Simulation summary

At the DFT-PBEsol level, Ag5RhCo6Al4 (space group Fmm2) (remark: doubtful: the cell and its end members may not have kept one structure) shows an energy of mixing from Rh3Co3Al2 and Ag3Co3Al2 in the Pm structure of 17.38 meV/atom.